Computed values

1. gaseous Sn(OtBu)2⁻, doublet, anion of: bis(tert-butoxo)tin: ωB97X-D3(BJ) charge on the Sn atom from Hirshfeld population analysis (HPA) -0.05 e, least positive Hirshfeld charge on one tert-butoxo ligand -0.49 e, most positive Hirshfeld charge on one tert-butoxo ligand -0.46 e, unpaired spin population on tin from Hirshfeld analysis 0.81, lowest Hirshfeld spin population on one tert-butoxo ligand 0.09, highest Hirshfeld spin population on one tert-butoxo ligand 0.10
2. gaseous SnMe3(SMe)⁺, doublet, cation of: (methanethiolato)trimethyltin: ωB97X-D3(BJ) charge on the Sn atom from Hirshfeld population analysis (HPA) 0.59 e, Hirshfeld charge on each CH3 ligand -0.01 e, Hirshfeld charge on the methanethiolato ligand 0.45 e, unpaired spin population on tin from Hirshfeld analysis 0.02, spin population (Hirshfeld) of each Me ligand 0.02, Hirshfeld spin population on the methanethiolato ligand 0.95
3. gaseous SnHI3⁻, doublet, anion of: hydridotriiodotin: ωB97X-D3(BJ) charge on the Sn atom from Hirshfeld population analysis (HPA) 0.16 e, charge on the H atom from Hirshfeld population analysis (HPA) -0.12 e, Hirshfeld charge q(I) per atom -0.35 e, unpaired spin population on tin from Hirshfeld analysis 0.33, unpaired spin population on hydrogen from Hirshfeld analysis 0.04, Hirshfeld atomic spin population of each I 0.21
4. gaseous SnMeBr3⁻, doublet, anion of: tribromo(methyl)tin: ωB97X-D3(BJ) charge on the Sn atom from Hirshfeld population analysis (HPA) 0.29 e, Hirshfeld (stockholder) charge of the coordinated methyl group -0.19 e, lowest Br Hirshfeld atomic charge -0.37 e, Hirshfeld charge of the most positive bromine atom -0.36 e, unpaired spin population on tin from Hirshfeld analysis 0.41, sum of Hirshfeld atomic spin populations over the methyl ligand 0.06